First-principles data

α-rhombohedral elemental boron, (10-10) plane strained biaxially by -2.4%, remaining dimensions unchanged
functional: DFT-PBEsol
total (electronic + ionic) dielectric constant: 10
observed: unstrained B (β-rhombohedral, R-3m): static permittivity 10.6